Task: estimate the result of a mean-field microkinetic model on optB88-vdW//rev-vdW-DF2 (worse than guessing on published processes) for the Ni2Al3 film grown by thermal ALD from successive Ni(CO)4, Al(CH3)2Cl and H2 exposures, in that order, on Al-terminated Ni2Al3(10-11) (doses: 10 Pa for 2 s then 100 Pa for 10 s then 100 Pa for 10 s, with 5 s purges) (remark: this model missed its lab check; growth from the precursor alone may be false; the model has no sink for the precursor's carbon, so any that stays limits growth; unlimited, CVD-like growth from an endless supply of gas, off the film's composition, with solid C favoured; not yet steady).
Answer: net Al GPC at 100 °C 0.00 atoms/nm² and net Ni GPC at 100 °C 0.36 atoms/nm²

Task: estimate the result of a mean-field microkinetic model on optB88-vdW//rev-vdW-DF2 (worse than guessing on published processes) for thermal ALD of NiAl on Al-terminated NiAl(100) from Ni(CO)4, then Al(CH3)3 (doses: 10 Pa for 2 s then 100 Pa for 10 s, with 5 s purges) (remark: this model missed its lab check; growth from the precursor alone may be false; the model has no sink for the precursor's carbon, so any that stays limits growth; saturation is unsure, as dense layers rebuild the surface; the cycles deposit an excess of the co-reactant's metal, with solid C favoured).
Answer: net Al GPC at 400 °C 2.9 atoms/nm² and net Ni GPC at 400 °C 0.00 atoms/nm²

Task: estimate the result of a mean-field microkinetic model on optB88-vdW//rev-vdW-DF2 (worse than guessing on published processes) for thermal ALD of CoAl on Al/Co-terminated CoAl(110) from CoH(PF3)4, then AlCl3, then H2 (doses: 10 Pa for 2 s then 100 Pa for 10 s then 100 Pa for 10 s, with 5 s purges) (remark: this model missed its lab check; growth from the precursor alone may be false; no growth of CoAl, with solid Co2P favoured; that may be false, as this functional puts deposition too far uphill).
Answer: net Al GPC at 200 °C 0.00 atoms/nm² and net Co GPC at 200 °C 0.0081 atoms/nm²

Task: estimate the result of a mean-field microkinetic model on optB88-vdW//rev-vdW-DF2 (worse than guessing on published processes) for thermal ALD of ZrAl3 on Al-terminated D023-ZrAl3(110) from Zr(CH3O)(MeCp)2(CH3), then Al(N(CH3)2)3, then H2 (doses: 10 Pa for 2 s then 100 Pa for 10 s then 100 Pa for 10 s, with 5 s purges) (remark: this model missed its lab check; the model has no sink for the precursor's carbon, so any that stays limits growth; saturation is unsure, as dense layers rebuild the surface; the cycles deposit an excess of the co-reactant's metal, with solid AlN favoured; the co-reactant alone keeps depositing its own metal).
Answer: net Al GPC at 400 °C 8.1 atoms/nm² and net Zr GPC at 400 °C 0.00 atoms/nm²

Q: What does a mean-field microkinetic model on r²SCAN+rVV10//rev-vdW-DF2 (worse than guessing on published processes) give for thermal ALD of RuAl on Al-terminated RuAl(100) from RuCp2, then AlCl3, then H2 (doses: 10 Pa for 2 s then 100 Pa for 10 s then 100 Pa for 10 s, with 5 s purges) (remark: this model missed its lab check; the model has no sink for the precursor's carbon, so any that stays limits growth; no growth of RuAl; that may be false, as this functional puts deposition too far uphill)?
A: The net Al GPC at 300 °C is 0.00 atoms/nm² and the net Ru GPC at 300 °C is 0.013 atoms/nm².

Q: What does a mean-field microkinetic model on optB88-vdW//rev-vdW-DF2 (worse than guessing on published processes) give for thermal ALD of RhAl on Al/Rh-terminated RhAl(110) from RhH(PF3)4, then Al(N(CH3)2)3, then H2 (doses: 10 Pa for 2 s then 100 Pa for 10 s then 100 Pa for 10 s, with 5 s purges) (remark: this model missed its lab check; growth from the precursor alone may be false; saturation is unsure, as dense layers rebuild the surface; no growth of RhAl, with solid AlP favoured; that may be false, as this functional puts deposition too far uphill; not yet steady)?
A: The net Al GPC at 200 °C is 0.64 atoms/nm² and the net Al GPC at 300 °C is 0.26 atoms/nm².

Q: What does a mean-field microkinetic model on r²SCAN+rVV10//rev-vdW-DF2 (worse than guessing on published processes) give for thermal ALD of CuAl2 on Al/Cu-terminated θ-CuAl2(101) from Cu(P(CH3)3)(acac), then Al(CH3CH(CH2)CH3)3 (doses: 10 Pa for 2 s then 100 Pa for 10 s, with 5 s purges, acac: acetylacetonate) (remark: this model missed its lab check; growth from the precursor alone may be false; the precursor already loosens a ligand as it lands; the model has no sink for the precursor's carbon, so any that stays limits growth; saturation is unsure, as dense layers rebuild the surface; growth, off the film's composition, with solid C favoured; the co-reactant alone keeps depositing its own metal; the cycles swing, perhaps falsely, and their mean is taken)?
A: The net Al GPC at 400 °C is 5.9 atoms/nm² and the net Cu GPC at 400 °C is 1.0 atoms/nm².